Computed values

The reaction B-N + H2 → B-H + H-N of one molecule with one B-N bond in amorphous SiBCN network in which 8% of the atoms are hydrogen (simulation cell Si28B24N54C8H10) (at one 1.44 Å bond picked for a low product, with the attacked B bonded to 2 N and 1 C, and the leaving N to 1 H and 2 B at angles of 104° and 114° to the bond) was studied in transition-state theory on r2SCAN+rVV10 (remark: not checked against measurements; the glass is a bond-switching model; this glass's gap and easiest reactions may be those of defects; a higher saddle may lie on the way; no tunnelling or back reaction), where its log10 of the rate constant in s⁻¹ from the pre-reaction complex at 400 °C equals 0.8, its log₁₀ k_eff (effective rate per bond in s⁻¹, equilibrium with 1 bar gas, 400 °C) equals -5.6, its log10 of the rate constant in s⁻¹ from the pre-reaction complex at 900 °C equals 5.3 and its log₁₀ k_eff (effective rate per bond in s⁻¹, equilibrium with 1 bar gas, 900 °C) equals -0.5.
A freestanding 0.72 nm thick membrane with (010) surface orientation, made of PtSi (space group Pnma) (conduction along [001] at 300 K, 4 atomic planes thick) was studied in RPBE on rescaled r2SCAN geometries (remark: not checked against measurements), where its ballistic conductance per unit width at E − EF = -0.2 eV equals 3.35 G₀/nm, its ballistic conductance per unit width at E − EF = -0.1 eV equals 3.49 G₀/nm, its ballistic conductance per unit width at E − EF = +0.1 eV equals 3.53 G₀/nm and its ballistic conductance per unit width at E − EF = +0.2 eV equals 3.35 G₀/nm.
Within PBE0-D3(BJ), the gas-phase reaction WCl6 + HF → WFCl5 + HCl is found to have a size of the imaginary frequency along the reaction coordinate at the transition state of 397 cm⁻¹, a breaking F-H bond length in the transition state of 1.205 Å, a breaking W-Cl bond length in the transition state of 2.833 Å, a r‡(Cl···H), forming of 1.459 Å and a r‡(W···F), forming of 2.103 Å.
perovskite BaTiO3:Hf (4 Hf_Ti per 8 f.u.) (one quasi-random cell, stress-free, space group Cc, pseudocubic axes a ≤ b ≤ c, single domain at 0 K and fixed strain) was studied in DFT-PBEsol (remark: the same calculation in r2SCAN+rVV10 missed its lab check; the cell is polar, so this may be a frozen ferroelectric's response), where its effective dielectric constant along the c axis over a ±1 MV/cm field range equals 60.5, its induced dipole moment per unit volume at 1 MV/cm along +c or −c, whichever is dielectrically stiffer equals 4.88 μC cm⁻², its electrostatic energy density stored under a c-axis field of 1 MV/cm in the stiffer sense equals 2.32 J/cm³, its polarization change ΔP from 0 to 1 MV/cm along the softer of the ±c directions equals 5.66 μC cm⁻² and its dielectric energy storage density at 1 MV/cm along the more polarizable of the +c and −c directions equals 2.81 J/cm³.
Within DFT-r2SCAN, an In atom (bonded to 6 O; 2.59 Å from the defect) at interstitial H (charge -1; as a hydroxyl; nearest metals Zn at 2.4 Å, Zn at 2.5 Å, In at 2.6 Å, In at 2.8 Å and In at 3.0 Å) in non-crystalline In–Ga–Zn oxide with [In]:[Ga]:[Zn] = 2:1:1 (remark: such values missed their lab check, which had only other elements; a learned potential made the glass; metals trap two of the electrons, and in HSE06 such forms are almost never as stable as charge +1; the sign means little, as η is near 1) is found to have a C_Q(¹¹⁵In) of 176 MHz and a quadrupole asymmetry parameter η of 0.90.
The reaction Hf(MeCp)2Me(OMe) → C14H19HfO* + H* (by C-H scission; Hf(MeCp)2Me(OMe) = methoxo(methyl)bis(methylcyclopentadienyl)hafnium) at a full inhibitor layer of acetic acid (bound by AcOH → C2H3O2* + ½ H2; 7.4 per nm²) on bare (110) face of tungsten (1.48 nm² of surface per supercell) was studied in rev-vdW-DF2//r2SCAN+rVV10 (remark: not checked against measurements; from a constrained structure, not a true saddle; its electronic state is in doubt; the inhibitors move aside, over an unknown barrier), where its activation barrier relative to the adsorbed state equals 5.02 eV.
Within r2SCAN with HSE06 band edges + a polaron self-interaction correction, gadolinium at the silicon position in Si2CN4 (space group Aea2) (remark: this method missed its lab check on levels) is found to have a zero-phonon energy for electron capture at a centre of charge 0 of 4.27 eV, a lattice relaxation energy for electron capture by the 0 charge state of 0.72 eV, a mean energy of the phonons coupled to electron capture by a center of charge 0 of 83 meV, a Huang–Rhys factor (lower bound) for electron capture in the 0 charge state of 8.7, a classical energy barrier to non-radiative electron capture by the defect in charge state 0 of 4.39 eV and a luminescence band width at 300 K for capture of an electron by the defect with charge 0 of 0.60 eV.
Within r2SCAN+rVV10, Sr in place of Al at the 180° domain wall on (11-20) in wurtzite AlN (the armchair inversion boundary, charge -1, one defect per 107 Å² of wall, wall moving held flat) (remark: not checked against measurements; uncorrected for its images' field, which can attract the wall) is found to have an activation energy for the domain wall to step through the defect (easier direction) of 1.933 eV, a migration barrier for the domain-wall step through the defect, harder direction of 1.933 eV, an overall barrier to wall passage through the defect, lower-barrier direction of 2.370 eV and an overall migration barrier of the domain wall past the defect in the harder direction of 2.370 eV.
Within scalar-relativistic ωB97M-V, an isolated H⁰–Ir⁰ atom pair (lowest electronic state found, relative to the separated-atom limit) (remark: not checked against measurements; lacks spin-orbit coupling, which matters here) is found to have an E_int at R = 0.45 Å of 180.0 eV, an E_int at R = 0.5 Å of 131.1 eV, an E_int at R = 0.6 Å of 71.29 eV, an E_int at R = 0.7 Å of 39.42 eV, an E_int at R = 0.8 Å of 21.55 eV and an E_int at R = 0.9 Å of 11.13 eV.
the gas-phase dissociation GeF4(NHMe2) → GeF4 + HNMe2 was studied in r2SCAN-D4//ωB97X-D3(BJ) (remark: not checked against measurements), where its bond dissociation energy (BDE) at 0 K equals 1.05 eV.
atomic F adsorbed on θ-TaN(0001), with a full layer of NH in the places of the next N (adsorbate surface density 1.12 × 10¹⁸ m⁻²) was studied in vdW-DF2 (remark: not checked against measurements; an idealized termination; at best metastable, as a reacted form is lower in r2SCAN+rVV10; a bond of the surface opens), where its adsorption energy E_ads (negative = exothermic) equals -4.02 eV and its adsorption energy relative to ½ F2 equals -3.11 eV.
Within r2SCAN on r2SCAN+rVV10 geometries, the reaction Si-O + H2O → Si-OH + H-O of one molecule with one Si-O bond in amorphous HfSiO4 (at one 1.62 Å bond picked as typical, with the attacked Si bonded to 4 O, and the leaving O to 2 Si at an angle of 133° to the bond) (remark: the same calculation in r2SCAN+rVV10 missed its lab check on reaction energies; a learned potential made the glass; other bonds change too; the search is unsure in glasses with a metal) is found to have a ΔEr with respect to the isolated gas molecule and the empty glass host (exothermic if < 0) of 0.49 eV.
Within rev-vdW-DF2, Mo in place of one N atom 4.3 Å below the TiN(100) surface (structural relaxation displaces molybdenum from the site) is found to have a height of Mo relative to the top atomic plane of the clean surface of -4.68 Å, a Mo displacement from the ideal lattice site of 0.93 Å, a nearest Mo–Ti separation of 2.21 Å, a nearest Mo–N separation of 2.23 Å, a partial charge on Mo from Bader analysis of -0.39 e and a maximum displacement of the host atoms of 0.55 Å.
RuCp2 adsorbed on bare Cu2O(111) (non-dissociative adsorption, θ = 0.81 nm⁻²) was studied in r2SCAN+rVV10 (remark: not checked against measurements), where its adsorption energy E_ads (negative = exothermic) equals -1.19 eV.
H_i near the a-HfO2/a-InGaZn4O7 interface (site in a-HfO2 at 2.7 Å from interface no. 1, bound to 1 O in the +1 state and to 1 Ga plus 1 Zn in the -1 state) was studied in TASK (remark: one site in one model; shallow levels aren't counted), where its thermodynamically stable charge state for all Fermi levels in the gap of amorphous InGaZn4O7 equals 1 e.
An aluminum vacancy in theta-Al2O3 (space group C2/m) (charge 0, spin 3/2, on the Al site with 4 O at a mean 1.77 Å, about C2 symmetry, nucleus: O with 2 Al at 1.90 Å, with the most spin, mean of 2 alike) was studied in r2SCAN on HSE06 geometries (remark: the ground state is unsure; in a test radical the isotropic part was over 25% off the all-electron value), where its isotropic hyperfine interaction with the oxygen-17 nucleus equals -33.8 MHz and its electron–nuclear dipolar coupling constant T for ¹⁷O (A∥ = A_iso + 2T) equals -43.0 MHz.
Within rev-vdW-DF2, the reaction IrCl(CO)3(g) + 1/6 (CH3)2NNH2(g) → Ir(s) + 1/3 HCN(g) + 3 CO(g) + HCl(g) (remark: this method missed its lab check, putting depositions too far uphill) is found to have an electronic energy of reaction of 2.44 eV, a free energy of reaction, ΔGr, at 200 °C and a partial pressure of 1 bar for each gas of 0.09 eV, a free energy of reaction, ΔGr, at 300 °C and a partial pressure of 1 bar for each gas of -0.34 eV and a free energy of reaction, ΔGr, at 400 °C and a partial pressure of 1 bar for each gas of -0.77 eV.
Within DFT-r2SCAN, an O atom (bonded to 1 In, 1 Ga and 1 Zn; 3.32 Å from the defect) at an O vacancy (charge +2; the missing O was bonded to 2 Ga and 1 Zn; nearest metals Ga at 2.1 Å, Zn at 2.2 Å, Ga at 2.6 Å, Zn at 3.0 Å and In at 3.2 Å) in InGaZnO4 in the amorphous phase (remark: such values missed their lab check; a learned potential made the glass) is found to have a ¹⁷O quadrupole coupling constant (C_Q) of 5.44 MHz and a quadrupole asymmetry parameter η of 0.89.
Within r2SCAN+rVV10, the band of the skeletal bend at CH bonded to two C and Hf (mixed with the bend of CH bonded to two C and Hf; skeletal bend at Hf bonded to five C, N and two O; 2 modes per cell) at the reacting site after the step O-H* + O-Hf(C5H5)(NMe2)2* → (O)2Hf(C5H5)(NMe2)* + HNMe2 (earlier: HfCp(NMe2)3 binds at O-H and loses NMe2 as HNMe2) on amorphous SiO2 with 4.1 OH per nm² (1.5 nm² cell) (remark: not checked against measurements; one small patch, and a learned potential made the glass; the product may have lower forms) is found to have an infrared band strength per cell for out-of-plane polarisation of 0.2 km/mol.
Within ωB97M-V/SMD//B3LYP-D4, the aqueous cleavage of the Si-N bond of Si(NH2)2F-NHSiH3 (a cluster model of silicon nitride) by two HF (3 further explicit waters, etchant at 1 mol/L, its parts already together, associative path) (remark: this method missed its lab check) is found to have a Gibbs energy change ΔG for forming the prereaction complex from the separated reactants at 25 °C of 1.3 kJ mol⁻¹, an activation free energy ΔG‡ from the isolated reactants to TS1 at 25 °C (H transfer with formation of the Si-F bond) of 8.7 kJ mol⁻¹, a relative free energy ΔG of the adduct IM1 at 25 °C (separated reactants taken as zero) of -42.2 kJ mol⁻¹, a TS2 free energy referenced to the free reactants (H-transfer step, T = 25 °C) of -33.6 kJ mol⁻¹, a second-intermediate free energy referenced to the free reactants (adduct, 25 °C) of -57.4 kJ mol⁻¹ and a Gibbs free energy change for forming the third intermediate (adduct) from the isolated reactants at 25 °C of -118.2 kJ mol⁻¹.
Within RPBE, fcc Rh Σ5 (001) twist grain boundary containing N (1 solute atom per 0.72 nm²) (remark: the same calculation in r2SCAN missed its lab check) is found to have a lowest segregation energy, referenced to an interstitial site in bulk Rh (negative values favour segregation) of -0.71 eV.
a shorted SrRuO3(001)/PbTiO3(001)/SrRuO3(001) MFM stack (tetragonal P4mm ferroelectric, SrO electrode termination) (17 cation planes thick, ending in TiO2, cubic perovskite SrRuO3 strained to fit the film, abrupt single-domain model, with Sn in place of all the outermost cations at its top interface) was studied in RPBE on r2SCAN+rVV10 geometries (remark: not checked against measurements; sensitive to spin; a band edge is near the Fermi level in r2SCAN+rVV10, so carriers may spill into the film; carriers spilled into the film in r2SCAN+rVV10, so barriers and fields reflect a pinned band edge, not the interface), where its difference in average electron barrier height of the two interfaces (polarization up minus down) equals 0.05 eV.
A vacant Ga lattice site in monoclinic Ga2O3 (tetrahedrally coordinated Ga site, charge state -3, free-carrier scattering neglected, defect concentration 1 × 10²⁰ cm⁻³) was studied in r2SCAN + T-matrix and Boltzmann transport (remark: this method missed its lab check on dopants that give free carriers; the defect's scattering is probably a little low; the change in the bonds probably reaches beyond the atoms calculated; the longest shear waves are probably too slow; a lower structure may have been missed; this charge state may not be the stable one), where its mode-averaged phonon-defect scattering rate at ν = 1 THz equals 1.6 ns⁻¹.
the gas-phase reaction GaMe2(OiPr) + NH3 → GaMe2(NH2) + iPrOH was studied in ωB97M-V//PBE0-D3(BJ) (remark: not checked against measurements), where its heat of reaction at 298 K (ΔH, negative if exothermic) equals 22.3 kJ mol⁻¹, its ΔrG (298 K, 1 bar) equals 15 kJ mol⁻¹, its ΔrG (500 K, 1 bar) equals 7 kJ mol⁻¹ and its ΔrG (700 K, 1 bar) equals -1 kJ mol⁻¹.
a free-standing (001)-oriented anatase TiO2 film (I41/amd, 6 cation layers thick) (2×2 slab, coverage of 3 HF per 57 Å² on each face) was studied in r2SCAN+rVV10 (remark: not checked against measurements), where its average cation Bader charge in cation layer 1 from the surface (averaged over both surfaces) equals 2.37 e, its average cation Bader charge in cation layer 2 from the surface (averaged over both surfaces) equals 2.36 e and its average cation Bader charge in cation layer 3 from the surface (averaged over both surfaces) equals 2.36 e.
Within rev-vdW-DF2, As substituting for one Mo atom at a depth of 4.1 Å in Si-terminated Mo3Si(110) is found to have a height of As relative to the top atomic plane of the clean surface of -4.08 Å, an As displacement from the ideal lattice site of 0.39 Å, a nearest As–Mo separation of 2.41 Å, a nearest As–Si separation of 2.56 Å, a partial charge on As from Bader analysis of -0.46 e and a maximum displacement of the host atoms of 0.20 Å.
δ-Ga (crystal structure from r2SCAN) was studied in r2SCAN + spin-orbit coupling, where its ρ₀λ product along a (constant mean free path approximation) equals 11.5 ×10⁻¹⁶ Ω m², its ρ₀λ product along c (constant mean free path approximation) equals 10.3 ×10⁻¹⁶ Ω m² and its ρ·λ (constant-MFP model, with ρ taken as 3/Tr σ) equals 11.1 ×10⁻¹⁶ Ω m².
An O atom (bonded to 1 In, 1 Ga and 1 Zn; 3.32 Å from the defect) at interstitial H (charge +1; as a hydroxyl; nearest metals Zn at 2.5 Å, Zn at 2.6 Å, In at 2.8 Å, Zn at 2.8 Å and Zn at 2.9 Å) in non-crystalline In–Ga–Zn oxide with [In]:[Ga]:[Zn] = 1:1:2 was studied in DFT-r2SCAN (remark: not checked against measurements; a learned potential made the glass; without the cell's charged background, about 0.2 eV higher per unit of positive charge; with the core hole its sign may differ), where its initial-state O 1s binding energy relative to the average for oxygen in the defect-free film equals -0.11 eV and its O 1s binding energy shift in the initial-state approximation, relative to the same atom without the defect equals 0.05 eV.
Within ωB97M-V//ωB97X-D3(BJ), the gas-phase dissociation Pd(allyl)H → PdH + allyl (remark: not checked against measurements) is found to have a bond dissociation energy (BDE) at 0 K of 1.99 eV.
The reaction HfCl4 → HfCl3* + Cl* at a full inhibitor layer of 3-hexyne (bound by hexyne → C6H9* + ½ H2; 3.4 per nm²), less one molecule per cell, on bare (0001) face of cobalt (1.47 nm² of surface per supercell) was studied in rev-vdW-DF2//r2SCAN+rVV10 (remark: not checked against measurements; the top may be a constrained point on the way into the layer), where its apparent activation energy relative to the separated reactants equals -0.35 eV and its TS energy on the inhibited surface relative to that on the uninhibited surface, each at its best site equals 1.39 eV.
Within LAK on r2SCAN geometries, a Zn atom (bonded to 4 O; 3.11 Å from the defect) at an O vacancy holding one H (charge +1; as H on metal; the missing O was bonded to 2 Ga and 1 Zn; nearest metals Ga at 1.7 Å, Zn at 2.9 Å, Ga at 3.0 Å, Zn at 3.4 Å and Zn at 3.4 Å) in amorphous GaZnO_x (Ga/Zn = 1/2) (remark: such values missed their lab check; a learned potential made the glass) is found to have a ⁶⁷Zn C_Q of -18.5 MHz.
Within ωB97M-V//ωB97X-D3(BJ), gaseous Al(NMe2)3 (name: tris(dimethylamido)aluminium) is found to have a N 2p character of the vertically ionized orbital of 76 %, a H 1s character of the vertically ionized orbital of 18 % and an rms radius of the hole orbital for vertical ionization of 2.0 Å.